Simulation summary

V2AlAs3 in Amm2 by r2SCAN+rVV10 (remark: the magnetic order is undecided) -> net magnetic moment μ 0.0 Bohr magnetons per atom
Zn3Fe2Al4Te12 in I-42m by r²SCAN -> theoretical energy band gap 0.6 eV
YInW2N6 in P2_1/c by r²SCAN -> atomic volume 15 Å³ per atom
Ru2AgP3 in Pm by r2SCAN+rVV10 -> ΔE_f -0.5 eV per atom
AgInZrTe4 in Cm by r2SCAN+rVV10 -> net magnetic moment μ 0.0 Bohr magnetons per atom
RhSbS3 in Pnma by vdW-DF3-opt2 -> ΔE_f -0.5 eV per atom
Rb3Na2SiP3 in Ibam by LAK -> net magnetic moment μ 0.0 Bohr magnetons per atom
Ca6TcO8 in Fm-3m by r²SCAN -> modulus of rigidity (G) 72 GPa, elastic modulus (E) 179 GPa
AuSbO in C2/c by r2SCAN+rVV10 -> atomic volume 19 Å³ per atom
Fe2MoO5 in P2_1/m by r2SCAN+U -> bulk elastic modulus 94 GPa
beta-CrPO4 in Cmcm, (112) surface by r2SCAN+U -> surface energy σ 1.1 J m⁻²
MgBe2H6 in C2/c by diffusion Monte Carlo on cohesion (with LDA's fixed nodes, against r2SCAN) -> DMC correction to the cohesive energy -0.08 eV per atom
MgScTiS4 in Imma by r²SCAN -> theoretical energy band gap 0.0 eV
TiCu3P2 in P4/mmm by r2SCAN+rVV10 -> ΔE_f -0.2 eV per atom
alpha-manganese(II) selenide by r2SCAN+rVV10 -> net magnetic moment μ 0.0 Bohr magnetons per atom
Mg2ScN2H in P-3m1 by r²SCAN -> crystallographic density D_x 3.04 g/cm3, E_coh 4.37 eV per atom
InOF (indium oxyfluoride) in P2_1/m by r2SCAN+rVV10 -> bulk elastic modulus 132 GPa
SrCu3O4 in P4/mmm by r2SCAN+U -> modulus of rigidity (G) 47 GPa, elastic modulus (E) 123 GPa
GaRuO3 in P-3m1 by r²SCAN -> theoretical energy band gap 0.0 eV
Ag3GaSiO5 in P-3m1 by r²SCAN -> crystallographic density D_x 4.68 g/cm3, decomposition energy (negative if stable) 282 meV per atom, E_coh 4.27 eV per atom
Tl2HgO2 in C2/m by r2SCANh -> theoretical energy band gap 1.9 eV
cubic Na3SbSe4 in I-43m by r2SCAN+rVV10 -> modulus of rigidity (G) 6 GPa, elastic modulus (E) 18 GPa
Be2B2O5 in C2 by HSE06 -> theoretical direct band gap 8.24 eV
V2MoO7 in P-1 by r2SCAN+U+rVV10 -> ΔE_f -2.2 eV per atom
α-CrF4 in P42/mnm by r2SCAN+U+rVV10 -> bulk elastic modulus 36 GPa
Ag2ZnPtS4 in P1 by r2SCAN+rVV10 -> atomic volume 21 Å³ per atom
TaVGe2 in Pbam by r²SCAN -> largest atomic magnetic moment 0.37 Bohr magnetons, spontaneous magnetization 0.02 T, magnitude of the spin polarisation P at the Fermi energy 8 %
Pb2BiInTeSe3 in Pmmm by r2SCAN+rVV10 -> crystallographic density D_x 7.82 g/cm3, decomposition energy (negative if stable) 104 meV per atom, E_coh 3.21 eV per atom, density of states at the Fermi level 0.25 per eV per atom
Co2IrBi in P2_1/m by r2SCAN+rVV10 (remark: the magnetic order is undecided) -> net magnetic moment μ 1.1 Bohr magnetons per atom
Fe2Co3In in P-3m1 by r²SCAN -> atomic volume 13 Å³ per atom
(11-20)-oriented MgGaBi surface in P3m1 by r2SCAN+rVV10 -> surface energy σ 0.3 J m⁻²
V2SbO6 in P4_2/mnm by r2SCANh -> ΔE_f -2.3 eV per atom